{"compound": "C16H14Cl2CuN4S2", "space_group": "P21/c, no. 14", "method": "r²SCAN+rVV10", "average volume per atom [Å³/atom]": 11.1}
{"compound": "YCoIn5", "space_group": "P4/mmm, no. 123", "method": "r²SCAN", "absorption cross section per particle volume (C_abs/V) for a small sphere immersed in water, 400 to 700 nm [μm²/μm³]": 11, "absorption cross section per particle volume (C_abs/V) for a small sphere immersed in water, 700 to 1350 nm [μm²/μm³]": 4.6}